First-principles data

## Sn2Zn2LaNa (space group P63/mmc)
r²SCAN results
magnetic moment: 0.00 μB per atom